{"formula": "Hf3ZrCN3", "sg": "P3m1", "xc": "r2SCAN meta-GGA", "formation energy per atom [eV atom⁻¹]": -1.64}
{"formula": "Cd2Zn2S3Te", "sg": "P3m1", "xc": "PET-OMAD-S (machine-learned potential)", "formation energy per atom [eV atom⁻¹]": -0.55}
{"formula": "V2MnRu2Ir", "sg": "I4/mmm", "xc": "DFT (PBEsol)", "remark": "not the ground state", "formation energy per atom [eV atom⁻¹]": -0.19}
{"formula": "ZrPt2S5Se", "sg": "P3m1", "xc": "HSE06+D3(BJ)", "formation energy per atom [eV atom⁻¹]": -0.96}
{"formula": "In2GaAlSb4", "sg": "R3m", "xc": "DFT (PBEsol)", "formation energy per atom [eV atom⁻¹]": -0.08}
{"formula": "MgBe2Se2S", "sg": "Cc", "xc": "optB86b-vdW", "formation energy per atom [eV atom⁻¹]": -1.07}
{"formula": "ZnCdSe2", "sg": "Cm", "xc": "DFT (PBEsol)", "formation energy per atom [eV atom⁻¹]": -0.60}
{"formula": "TaNbPd4", "sg": "Pmmm", "xc": "r²SCAN+SOC", "formation energy per atom [eV atom⁻¹]": -0.45}
{"formula": "In3GaAs3Sb", "sg": "Pm", "xc": "HSE06 hybrid DFT", "formation energy per atom [eV atom⁻¹]": -0.30}
{"formula": "Cd3ZnSe3Te", "sg": "Pm", "xc": "DFT (PBEsol)", "formation energy per atom [eV atom⁻¹]": -0.53}
{"formula": "Hf4ZnSnN2", "sg": "P-6m2", "xc": "LDA+SOC", "remark": "doubtful: it includes the strain energy of another functional's geometry", "formation energy per atom [eV atom⁻¹]": -1.25}
{"formula": "TiVSi2", "sg": "Pmc2_1", "xc": "vdW-DF3-opt1", "remark": "doubtful: it includes the strain energy of another functional's geometry", "formation energy per atom [eV atom⁻¹]": -0.56}
{"formula": "La2MnCoSi6", "sg": "Amm2", "xc": "RPA@r²SCAN", "formation energy per atom [eV atom⁻¹]": -0.50}
{"formula": "Au2CrInO4", "sg": "C2/m", "xc": "TM", "remark": "not the ground state; doubtful: it includes the strain energy of another functional's geometry", "formation energy per atom [eV atom⁻¹]": -1.15}
{"formula": "YScSb2O8", "sg": "I-4m2", "xc": "r2SCAN meta-GGA", "formation energy per atom [eV atom⁻¹]": -2.35}
{"formula": "Mo2H", "sg": "I4_1/amd", "xc": "r2SCAN meta-GGA", "formation energy per atom [eV atom⁻¹]": 0.14}
{"formula": "In2Al3P4As", "sg": "R3m", "xc": "PET-OMAD-S (machine-learned potential)", "formation energy per atom [eV atom⁻¹]": -0.37}
{"formula": "Zn5HgO6", "sg": "C2/m", "xc": "MACE-MPA-0 (machine-learned potential)", "formation energy per atom [eV atom⁻¹]": -1.18}
{"formula": "Mg3ZnS4", "sg": "Cmmm", "xc": "DFT (PBEsol)", "formation energy per atom [eV atom⁻¹]": -1.25}
{"formula": "Zr2PdPtCu2In2", "sg": "P-4m2", "xc": "MACE-MPA-0 (machine-learned potential)", "formation energy per atom [eV atom⁻¹]": -0.53}
{"formula": "AgN2Te", "sg": "P-1", "xc": "rVV10", "formation energy per atom [eV atom⁻¹]": 0.07}
{"formula": "vacancy-ordered double perovskite Rb2ZrCl6", "xc": "r2SCAN meta-GGA", "formation energy per atom [eV atom⁻¹]": -2.27}
{"formula": "LaIn2SbTe6", "sg": "Pm", "xc": "r2SCAN meta-GGA", "remark": "doubtful: it includes the strain energy of another functional's geometry", "formation energy per atom [eV atom⁻¹]": -0.67}
{"formula": "La2RhAu", "sg": "Amm2", "xc": "HSE06 hybrid DFT", "remark": "doubtful: it includes the strain energy of another functional's geometry", "formation energy per atom [eV atom⁻¹]": -0.87}
{"formula": "Hf3W3Ge2Si", "sg": "P-62m", "xc": "SCAN", "remark": "doubtful: it includes the strain energy of another functional's geometry", "formation energy per atom [eV atom⁻¹]": -0.44}
{"formula": "MgInZr8Cu2", "sg": "I4/mmm", "xc": "DFT (PBEsol)", "formation energy per atom [eV atom⁻¹]": -0.15}
{"formula": "BaSrAl2Ga2O8", "sg": "P-3", "xc": "r²SCAN+D4", "formation energy per atom [eV atom⁻¹]": -2.92}
{"formula": "In2Sn2IBr5", "sg": "Cm", "xc": "DFT (PBEsol)", "formation energy per atom [eV atom⁻¹]": -0.79}
{"formula": "La2Ni2GeP", "sg": "P-6m2", "xc": "DFT (PBEsol)", "formation energy per atom [eV atom⁻¹]": -0.96}
{"formula": "Hf6Al3CN2", "sg": "C2/m", "xc": "rev-vdW-DF2", "remark": "doubtful: it includes the strain energy of another functional's geometry", "formation energy per atom [eV atom⁻¹]": -1.02}
{"formula": "Ta2NbHfN4", "sg": "Pmm2", "xc": "DFT (PBEsol)", "formation energy per atom [eV atom⁻¹]": -1.37}
{"formula": "Ba4Pd2CuAuP4", "sg": "Imm2", "xc": "r²SCAN+SOC", "formation energy per atom [eV atom⁻¹]": -1.03}